Simulation summary

Calculations on AsGe2Te6 (No. 15) with r2SCAN+rVV10 yield a 4p orbital population per As atom (occupied states) of 3.1, a mean energy of the filled arsenic 4p states measured from the Fermi level of -4.02 eV, a 5s orbital population per Te atom (occupied states) of 1.9, a mean energy of the filled tellurium 5s states measured from the Fermi level of -11.19 eV, a 5p orbital population per Te atom (occupied states) of 4.0 and a mean energy of the filled tellurium 5p states measured from the Fermi level of -2.86 eV.